bare Cu(110), surface Cu atom (bonded to 7 Cu, and to C of the adsorbate; 0.1 Å above the adsorbate-free surface's top heavy atom; Cu-Cu 2.46 to 2.54 Å, Cu-adsorbate C 2.08 Å) beside the adsorbed product of the step CoCp(CO)2 → Co(C5H5)(CO)* + CO*, coverage 0.93 per nm² by r2SCAN on r2SCAN+rVV10 geometries (remark: the product may have lower forms) => ground-state partial charge on Cu from Bader analysis 0.14 e, Cu Bader charge (core-hole state, incl. hole charge) 0.61 e